Computed values

## Sc3NiAu2 (P4/mmm), Pt dopant on an Au site, 1 in every 8 substituted
HSE results
DOS within ~0.4 eV of EF: 0.507 states/eV per atom

## beta-nickel monoaluminide, Cr dopant on a Ni site, 25% Cr-doped
r²SCAN results
remark: doubtful: the average over energy may be far from the value at the Fermi level itself, and can even change the other way
DOS within ~0.4 eV of EF: 0.588 states/eV per atom